oxygen vacancy in amorphous InGaZnO4 (cooling rate 3 K/ps), mean of the values at the individual sites; HSE06 (relaxed in HSE06) (remark: a learned potential made the glass; probably too shallow; leaves out levels buried in the valence band, so may be too shallow; some of its traps are shallow in r2SCAN, and may ionise in a larger cell); occupied defect Kohn–Sham eigenvalue relative to the CBM, charge 0 -1.53 eV